Calculated properties

Compound, System, Theory, Remark, Isotropic hyperfine parameter a for In-115 [MHz], Smallest-magnitude principal value of the ¹¹⁵In hyperfine tensor [MHz], ¹¹⁵In hyperfine coupling tensor principal component (intermediate in magnitude) [MHz], ¹¹⁵In hyperfine coupling tensor principal component (largest in magnitude) [MHz]
amorphous InGaZnO4, "In atom (neighbours O at 2.06, 2.12, 2.15, 2.19 and 2.38 Å; nearest metal Ga at 3.06 Å; 5.17 Å from the defect) at an O vacancy (charge +1; the missing O was bonded to 2 In, 1 Ga and 1 Zn; nearest metals In at 2.1 Å, In at 2.2 Å, Ga at 2.4 Å, Zn at 2.5 Å and In at 3.2 Å)", LAK on r2SCAN geometries, not checked against measurements; a learned potential made the glass; the isotropic part lacks core polarization; this form is never the stable one in HSE06, 44.9, 43.5, 43.7, 47.5